Relaxed structures from a DFT study of the reaction MoF6 → MoF5* + F* (dissociative adsorption) on bare Cu(111)

They can include metastable forms and reference structures, such as a clean host or a free molecule. Learned potentials proposed many of the starting structures, and made any amorphous part.

A slab (Cu64F6Mo), relaxed in r2SCAN+rVV10 with the first 32 atoms held:
71
Lattice="10.07 0 0 -5.035 8.7209 0 0 0 22.5" pbc="T T F"
Cu 0 1.454 6
Cu 2.518 1.454 6
Cu 5.035 1.454 6
Cu 7.552 1.454 6
Cu -1.259 3.634 6
Cu 1.259 3.634 6
Cu 3.776 3.634 6
Cu 6.294 3.634 6
Cu -2.518 5.814 6
Cu 0 5.814 6
Cu 2.518 5.814 6
Cu 5.035 5.814 6
Cu -3.776 7.994 6
Cu -1.259 7.994 6
Cu 1.259 7.994 6
Cu 3.776 7.994 6
Cu 1.259 0.727 8.056
Cu 3.776 0.727 8.056
Cu 6.294 0.727 8.056
Cu 8.811 0.727 8.056
Cu 0 2.907 8.056
Cu 2.518 2.907 8.056
Cu 5.035 2.907 8.056
Cu 7.552 2.907 8.056
Cu -1.259 5.087 8.056
Cu 1.259 5.087 8.056
Cu 3.776 5.087 8.056
Cu 6.294 5.087 8.056
Cu -2.518 7.267 8.056
Cu 0 7.267 8.056
Cu 2.518 7.267 8.056
Cu 5.035 7.267 8.056
Cu 2.512 0.004 10.096
Cu 5.031 0.013 10.109
Cu 7.548 0.02 10.116
Cu 10.063 0.001 10.091
Cu 1.255 2.186 10.089
Cu 3.779 2.181 10.124
Cu 6.285 2.181 10.135
Cu 8.798 2.188 10.111
Cu -0.02 4.355 10.112
Cu 2.516 4.364 10.089
Cu 5.041 4.356 10.118
Cu 7.547 4.355 10.11
Cu -1.26 6.542 10.085
Cu 1.254 6.541 10.081
Cu 3.766 6.541 10.084
Cu 6.288 6.543 10.088
Cu 0.017 1.44 12.107
Cu 2.484 1.449 12.13
Cu 1.263 3.64 12.12
Cu 3.747 3.663 12.14
Cu 0.002 5.829 12.124
Cu 2.507 5.823 12.124
Cu 5.021 5.845 12.119
Cu -2.525 5.852 12.106
Cu -3.789 7.994 12.131
Cu -1.276 7.978 12.114
Cu 1.258 7.964 12.113
Cu 3.779 7.981 12.127
Cu 5 1.433 12.176
Cu 7.566 1.383 12.171
Cu -1.203 3.673 12.174
Cu 6.237 3.691 12.159
F 7.524 2.912 13.538
F 5.077 1.369 14.231
F 4.065 3.732 14.624
F 2.551 1.239 14.846
Mo 3.932 2.175 15.628
F 5.105 1.598 16.88
F 2.832 2.967 16.926

A slab (Cu64F6Mo, net moment 1.9 μB), relaxed in r2SCAN+rVV10 with the first 32 atoms held:
71
Lattice="10.07 0 0 -5.035 8.7209 0 0 0 22.5" pbc="T T F"
Cu 0 1.454 6
Cu 2.518 1.454 6
Cu 5.035 1.454 6
Cu 7.552 1.454 6
Cu -1.259 3.634 6
Cu 1.259 3.634 6
Cu 3.776 3.634 6
Cu 6.294 3.634 6
Cu -2.518 5.814 6
Cu 0 5.814 6
Cu 2.518 5.814 6
Cu 5.035 5.814 6
Cu -3.776 7.994 6
Cu -1.259 7.994 6
Cu 1.259 7.994 6
Cu 3.776 7.994 6
Cu 1.259 0.727 8.056
Cu 3.776 0.727 8.056
Cu 6.294 0.727 8.056
Cu 8.811 0.727 8.056
Cu 0 2.907 8.056
Cu 2.518 2.907 8.056
Cu 5.035 2.907 8.056
Cu 7.552 2.907 8.056
Cu -1.259 5.087 8.056
Cu 1.259 5.087 8.056
Cu 3.776 5.087 8.056
Cu 6.294 5.087 8.056
Cu -2.518 7.267 8.056
Cu 0 7.267 8.056
Cu 2.518 7.267 8.056
Cu 5.035 7.267 8.056
Cu 2.513 0.017 10.11
Cu 5.031 0.013 10.104
Cu 7.547 0.02 10.115
Cu 10.064 0.001 10.086
Cu 1.265 2.181 10.101
Cu 3.774 2.182 10.148
Cu 6.283 2.181 10.13
Cu 8.796 2.189 10.105
Cu -0.02 4.354 10.106
Cu 2.525 4.359 10.098
Cu 5.036 4.351 10.125
Cu 7.546 4.355 10.103
Cu -1.26 6.542 10.08
Cu 1.254 6.541 10.077
Cu 3.767 6.541 10.081
Cu 6.289 6.542 10.08
Cu 0.002 1.437 12.092
Cu 1.249 3.652 12.104
Cu 6.25 3.692 12.147
Cu 0.001 5.828 12.12
Cu 2.505 5.831 12.116
Cu -2.524 5.851 12.099
Cu 5.026 5.852 12.109
Cu -3.795 7.984 12.118
Cu -1.27 7.965 12.102
Cu 1.262 7.959 12.112
Cu 3.778 7.981 12.124
Cu 2.479 1.444 12.183
Cu 5.022 1.417 12.161
Cu 7.568 1.382 12.171
Cu -1.206 3.674 12.169
Cu 3.749 3.671 12.174
F 7.52 2.915 13.53
F 5.076 1.306 14.155
F 2.48 1.464 14.312
F 3.935 3.65 14.288
Mo 3.832 2.153 15.512
F 4.972 1.364 16.714
F 2.631 2.976 16.674
